{"formula": "c-silicon", "case": "defect pair of a substitutional Pt impurity and Na at an interstitial site (Pt_Si–Naᵢ), ground-state configuration in each charge state", "xc": "DFT-HSE06", "remark": "the spin is unsure", "variation in defect formation energy with Fermi level at the top of the valence band, charge state +1, isotropic volume change of -1.5% [meV]": 118, "variation in defect formation energy with Fermi level at the top of the valence band, charge state +1, isotropic volume change of +1.5% [meV]": -115, "change in defect formation energy at -2% biaxial strain in the (001) plane, most favorable orientation, charge state +1, Fermi level at the VBM [meV]": -20, "change in defect formation energy at +2% biaxial strain in the (001) plane, most favorable orientation, charge state +1, Fermi level at the VBM [meV]": -179, "strain-induced shift in formation energy for the lowest-energy defect orientation, uniaxial stress along [110], -1% strain, q = +1, EF = E_VBM [meV]": 49, "strain-induced shift in formation energy for the lowest-energy defect orientation, uniaxial stress along [110], +1% strain, q = +1, EF = E_VBM [meV]": -80}
{"formula": "zircon-type hafnium silicate", "case": "Sc replacing Hf (Sc_Hf), ground-state configuration in each charge state", "xc": "DFT-HSE06", "remark": "not checked against measurements", "variation in defect formation energy with Fermi level at the top of the valence band, charge state -1, isotropic volume change of -1.5% [meV]": 26, "variation in defect formation energy with Fermi level at the top of the valence band, charge state -1, isotropic volume change of +1.5% [meV]": -34, "formation energy at -2% (001) biaxial strain relative to the unstrained crystal, charge state -1, Fermi level at the valence band maximum [meV]": 4, "formation energy at +2% (001) biaxial strain relative to the unstrained crystal, charge state -1, Fermi level at the valence band maximum [meV]": -60, "strain-induced shift in formation energy for charge state q = -1 with EF at the valence band maximum, uniaxial stress along [100], ε = -1% [meV]": 3, "strain-induced shift in formation energy for charge state q = -1 with EF at the valence band maximum, uniaxial stress along [100], ε = +1% [meV]": -11}
{"formula": "zinc-blende ZnS", "case": "defect pair of Al replacing Zn and Al replacing Zn (Al_Zn–Al_Zn), ground-state configuration in each charge state", "xc": "DFT-HSE06", "remark": "not checked against measurements", "hydrostatic strain-induced shift in formation energy for charge state q = 0 at ΔV/V = -1.5% [meV]": -1, "hydrostatic strain-induced shift in formation energy for charge state q = 0 at ΔV/V = +1.5% [meV]": -11, "change in defect formation energy at -2% biaxial strain in the (001) plane, most favorable orientation, charge state 0 [meV]": -57, "change in defect formation energy at +2% biaxial strain in the (001) plane, most favorable orientation, charge state 0 [meV]": -27, "change in defect formation energy at -1% strain under uniaxial stress along [110] for charge state 0, most favorable orientation [meV]": -28, "change in defect formation energy at +1% strain under uniaxial stress along [110] for charge state 0, most favorable orientation [meV]": -24}
{"formula": "w-aluminum nitride", "case": "defect pair of O replacing N and Ti replacing Al (O_N–Ti_Al), ground-state configuration in each charge state", "xc": "DFT-HSE06", "remark": "not checked against measurements", "variation in defect formation energy with Fermi level at the top of the valence band, charge state +1, isotropic volume change of -1.5% [meV]": 70, "variation in defect formation energy with Fermi level at the top of the valence band, charge state +1, isotropic volume change of +1.5% [meV]": -68, "formation energy at -2% (001) biaxial strain relative to the unstrained crystal, charge state +1, Fermi level at the valence band maximum [meV]": 94, "formation energy at +2% (001) biaxial strain relative to the unstrained crystal, charge state +1, Fermi level at the valence band maximum [meV]": -101, "strain-induced shift in formation energy for the lowest-energy defect orientation, uniaxial stress along [100], -1% strain, q = +1, EF = E_VBM [meV]": 3, "strain-induced shift in formation energy for the lowest-energy defect orientation, uniaxial stress along [100], +1% strain, q = +1, EF = E_VBM [meV]": -21}
{"formula": "zinc-blende boron arsenide", "case": "Sc replacing B (Sc_B), ground-state configuration in each charge state", "xc": "DFT-HSE06", "remark": "not checked against measurements", "variation in defect formation energy with Fermi level at the top of the valence band, charge state +1, isotropic volume change of -1.5% [meV]": 275, "variation in defect formation energy with Fermi level at the top of the valence band, charge state +1, isotropic volume change of +1.5% [meV]": -272, "strain-induced shift in formation energy for the lowest-energy defect orientation, uniaxial stress along [110], -1% strain, q = +1, EF = E_VBM [meV]": 144, "strain-induced shift in formation energy for the lowest-energy defect orientation, uniaxial stress along [110], +1% strain, q = +1, EF = E_VBM [meV]": -144}
{"formula": "4H-SiC", "sg": "P63mc", "case": "Al on Si's site next to Sc on Si's site, in its lowest form at each charge", "xc": "DFT-HSE06", "remark": "the pair may not be bound; not checked against measurements", "variation in defect formation energy with Fermi level at the top of the valence band, charge state -2, isotropic volume change of -1.5% [meV]": 304, "variation in defect formation energy with Fermi level at the top of the valence band, charge state -2, isotropic volume change of +1.5% [meV]": -300, "formation energy at -2% (001) biaxial strain relative to the unstrained crystal, charge state -2, Fermi level at the valence band maximum [meV]": 666, "formation energy at +2% (001) biaxial strain relative to the unstrained crystal, charge state -2, Fermi level at the valence band maximum [meV]": -1032, "strain-induced shift in formation energy for the lowest-energy defect orientation, uniaxial stress along [100], -1% strain, q = -2, EF = E_VBM [meV]": 25, "strain-induced shift in formation energy for the lowest-energy defect orientation, uniaxial stress along [100], +1% strain, q = -2, EF = E_VBM [meV]": -245}
{"formula": "α-alumina", "sg": "No. 167", "case": "defect pair of Cl replacing O and Zr replacing Al (Cl_O–Zr_Al), ground-state configuration in each charge state", "xc": "DFT-HSE06", "remark": "the supercell may bias an open shell's anisotropy; not checked against measurements", "variation in defect formation energy with Fermi level at the top of the valence band, charge state +1, isotropic volume change of -1.5% [meV]": 543, "variation in defect formation energy with Fermi level at the top of the valence band, charge state +1, isotropic volume change of +1.5% [meV]": -530, "formation energy at -2% (001) biaxial strain relative to the unstrained crystal, charge state +1, Fermi level at the valence band maximum [meV]": 1326, "formation energy at +2% (001) biaxial strain relative to the unstrained crystal, charge state +1, Fermi level at the valence band maximum [meV]": -1063, "strain-induced shift in formation energy for the lowest-energy defect orientation, uniaxial stress along [100], -1% strain, q = +1, EF = E_VBM [meV]": 210, "strain-induced shift in formation energy for the lowest-energy defect orientation, uniaxial stress along [100], +1% strain, q = +1, EF = E_VBM [meV]": -216}
{"formula": "β-gallium oxide", "sg": "No. 12", "case": "defect pair of Li replacing Ga and Ti replacing Ga (Li_Ga–Ti_Ga), ground-state configuration in each charge state", "xc": "DFT-HSE06", "remark": "not checked against measurements", "variation in defect formation energy with Fermi level at the top of the valence band, charge state -1, isotropic volume change of -1.5% [meV]": 60, "variation in defect formation energy with Fermi level at the top of the valence band, charge state -1, isotropic volume change of +1.5% [meV]": -68, "formation energy at -2% (001) biaxial strain relative to the unstrained crystal, charge state -1, Fermi level at the valence band maximum [meV]": 80, "formation energy at +2% (001) biaxial strain relative to the unstrained crystal, charge state -1, Fermi level at the valence band maximum [meV]": -247, "strain-induced shift in formation energy for charge state q = -1 with EF at the valence band maximum, uniaxial stress along [100], ε = -1% [meV]": 15, "strain-induced shift in formation energy for charge state q = -1 with EF at the valence band maximum, uniaxial stress along [100], ε = +1% [meV]": -20}